{"compound": "O diffusion along the coincidence interface of Cu(111) with C-terminated 3C-SiC(-1-1-1)", "system": "13:9 supercell match, relative rotation 13.9°, with the strain (-1.4% and -1.4%) applied to SiC", "method": "RPBE", "remark": "the same calculation in r2SCAN missed its lab check; an idealized interface", "E_m of interstitial O along [-101] [eV]": 1.14, "E_m of interstitial O along [1-21] [eV]": 1.14}
{"compound": "O diffusion along the coincidence interface of Cu(111) with Ta-terminated trigonal Ta2N(0001)", "system": "matched at 13:9 surface cells, rotated by 13.9°, Ta2N strained by -1.2% and -1.2%", "method": "DFT (PBEsol)", "remark": "the same calculation in r2SCAN missed its lab check; an idealized interface", "E_m of interstitial O along [-101] [eV]": 1.38, "E_m of interstitial O along [1-21] [eV]": 1.38}